Simulation summary

| Compound | Symmetry | Functional | Result |
|---|---|---|---|
| lithium mercury gallium bromide Li₂HgGa₂Br₆ | P-1, #2 | r2SCAN+rVV10 | Br 4p-band center vs. VBM (occupied states) -2.39 eV |
| rubidium scandium chromium sulfide Rb₃ScCr₂S₆ | C2/m, #12 | DFT (r2SCAN) | S 3p-band center vs. VBM (occupied states) -2.18 eV |
| RbKSiSeS₂ | C2/m, #12 | r2SCAN+rVV10 | Se 4p-band center vs. VBM (occupied states) -1.13 eV; S 3p orbital occupancy per atom 4.9; S 3p-band center vs. VBM (occupied states) -2.20 eV |
| thallium iron vanadium selenide TlFeVSe₃ | P2₁/m, #11 | DFT (r2SCAN) | V 3d-band center vs. VBM (occupied states) -1.61 eV; Se 4p orbital occupancy per atom 4.6; Se 4p-band center vs. VBM (occupied states) -3.15 eV |
| SrCdIn2Cl6 | P4mm | r2SCAN+rVV10 | Cl 3p-band center vs. VBM (occupied states) -1.90 eV |
| cubic potassium hexachlorotellurate | - | r2SCAN+rVV10 | Cl 3p-band center vs. VBM (occupied states) -2.33 eV |
| lead telluride Pb₂Te₃ | C2/c, #15 | r2SCAN+rVV10 | Te 5p-band center vs. VBM (occupied states) -2.43 eV |
| Pb2CuBr5 | C2/c | r2SCAN+rVV10 | Br 4p-band center vs. VBM (occupied states) -3.16 eV |
| ordered Cs₁.₅Na₀.₅ThTe₃ | C2/m, #12 | r2SCAN+rVV10 | Te 5s-band center vs. VBM (occupied states) -9.92 eV; Te 5p orbital occupancy per atom 4.8; Te 5p-band center vs. VBM (occupied states) -1.40 eV |
| ordered Mg₀.₅Cd₀.₅In₂Se₄ | R3m, #160 | r2SCAN+rVV10 | Se 4p-band center vs. VBM (occupied states) -1.94 eV |
| Rb2U2S5 | Cmce | r2SCAN+rVV10 | S 3p-band center vs. VBM (occupied states) -2.63 eV |
| Ag₂Hg₇P₈Br₆ | C2/m, #12 | DFT (r2SCAN) | Br 4p-band center vs. VBM (occupied states) -2.16 eV |
| BaLaAuTeSe₂ | Cmcm, #63 | r2SCAN+rVV10 | Au 5d-band center vs. VBM (occupied states) -3.89 eV; Te 5s orbital occupancy per atom 1.8; Te 5s-band center vs. VBM (occupied states) -10.90 eV; Te 5p orbital occupancy per atom 4.8; Te 5p-band center vs. VBM (occupied states) -2.40 eV; Se 4p orbital occupancy per atom 4.9 |
| bismuth aluminum telluride BiAl₂Te₄ | P4/nnc, #126 | r2SCAN+rVV10 | Te 5s-band center vs. VBM (occupied states) -10.58 eV; Te 5p orbital occupancy per atom 4.4; Te 5p-band center vs. VBM (occupied states) -2.14 eV |
| Ga₂SBr₂ | P2₁/m, #11 | r2SCAN+rVV10 | Br 4p-band center vs. VBM (occupied states) -2.64 eV |
| lanthanum gold tin sulfide La₃AuSnS₇ | P6₃, #173 | DFT (r2SCAN) | Sn 5s-band center vs. VBM (occupied states) -8.42 eV; Sn 5p orbital occupancy per atom 2.0; S 3p orbital occupancy per atom 4.7; S 3p-band center vs. VBM (occupied states) -2.23 eV |
| K₂CeSb₂S₆ | C2/m, #12 | r2SCAN+rVV10 | Sb 5s-band center vs. VBM (occupied states) -7.81 eV; Sb 5p orbital occupancy per atom 2.2; S 3p orbital occupancy per atom 4.7; S 3p-band center vs. VBM (occupied states) -2.39 eV |
| calcium lanthanum antimonide Ca₃LaSb₃ | P2₁3, #198 | r2SCAN+rVV10 | Sb 5p-band center vs. VBM (occupied states) -1.72 eV |
| thallium vanadium chloride Tl₄VCl₆ | P4/mnc, #128 | r2SCAN+U+rVV10 | Cl 3p-band center vs. VBM (occupied states) -3.26 eV |
| CaSb₆S₈I₄ | P-1, #2 | r2SCAN+rVV10 | I 5p-band center vs. VBM (occupied states) -1.40 eV |
| BaCu2SiS4 | I222 | DFT (r2SCAN) | S 3p-band center vs. VBM (occupied states) -3.93 eV |
| GaCrTe3 | P21/m | r2SCAN+rVV10 | Te 5s-band center vs. VBM (occupied states) -11.33 eV; Te 5p orbital occupancy per atom 4.3; Te 5p-band center vs. VBM (occupied states) -2.79 eV |
| rubidium potassium lutetium iodide Rb₂KLuI₆ | Fm-3m, #225 | r2SCAN+rVV10 | Lu 4f-band center vs. VBM (occupied states) -4.11 eV; I 5p orbital occupancy per atom 5.5; I 5p-band center vs. VBM (occupied states) -1.16 eV |
| TlHg2InBr8 | P-1 | r2SCAN+rVV10 | In 5s-band center vs. VBM (occupied states) -6.01 eV; In 5p orbital occupancy per atom 1.5; Br 4p orbital occupancy per atom 5.4; Br 4p-band center vs. VBM (occupied states) -1.76 eV |
| KMgUBr6 | P-31c | r2SCAN+U | Br 4p-band center vs. VBM (occupied states) -3.34 eV |
| cesium thallium magnesium iodide Cs₃TlMg₂I₈ | P-3m1, #164 | r2SCAN+rVV10 | I 5p-band center vs. VBM (occupied states) -1.10 eV |
| K8SnP4 | Fd-3m | r2SCAN+rVV10 | P 3p-band center vs. VBM (occupied states) -0.73 eV |
| CsRbSnTeS₂ | C2/m, #12 | r2SCAN+rVV10 | S 3p-band center vs. VBM (occupied states) -1.89 eV |
| silver tin telluride Ag₁₂SnTe₇ | R-3, #148 | r2SCAN+rVV10 | Te 5s-band center vs. VBM (occupied states) -11.63 eV; Te 5p orbital occupancy per atom 4.6; Te 5p-band center vs. VBM (occupied states) -3.07 eV |
| Al2TeSeCl2 | Cm | r2SCAN+rVV10 | Se 4p-band center vs. VBM (occupied states) -2.33 eV; Cl 3p orbital occupancy per atom 5.5; Cl 3p-band center vs. VBM (occupied states) -2.65 eV |
| KUH2Br8 | P-1 | r2SCAN+rVV10 | H 1s-band center vs. VBM (occupied states) -5.10 eV; Br 4p orbital occupancy per atom 5.2; Br 4p-band center vs. VBM (occupied states) -1.69 eV |
| K₃SbSe₃ | P2₁3, #198 | r2SCAN+rVV10 | Se 4p-band center vs. VBM (occupied states) -1.13 eV |